{"formula": "rearranged form of amorphous Al2O3 with OH, then modified (added HF: 5.4 per nm²)", "case": "recoil ejection of H2O from the surface, kick along the outward normal to the group H2O as a whole, which has no covalent bonds to the surface and whose O lies 0.96 Å below the highest atom, 1.11 nm² cell at 0 K, one trajectory after a recoil of 1.136 eV", "xc": "r2SCAN molecular dynamics", "remark": "may be off, as the trajectory didn't conserve energy well; a learned potential made the glass", "z(16.3 fs) − z(0) for H2O [Å]": 0.54, "z(32.8 fs) − z(0) for H2O [Å]": 1.01, "z(52.3 fs) − z(0) for H2O [Å]": 1.51, "z(74.8 fs) − z(0) for H2O [Å]": 2.02, "z(98.8 fs) − z(0) for H2O [Å]": 2.52, "z(125.8 fs) − z(0) for H2O [Å]": 3.02}